Computed values

| formula | method | Hirshfeld (stockholder) charge of niobium in the product [e] |
|---|---|---|
| gas-phase oxidative addition NbHCp2 + NH3 → NbH2(NH2)Cp2 | ωB97X-D3(BJ) | 0.55 |